Calculated properties

Within GGA-PBE, a (100) slab of IrPtO4 (P-421m) (6.9 Å film) is found to have a surface energy of 1.41 J/m². Within PET-OMat-S (machine-learned potential), a (010) slab of PtNiCu2 (C2/m) (5.3 Å film) is found to have a surface energy of 1.99 J/m².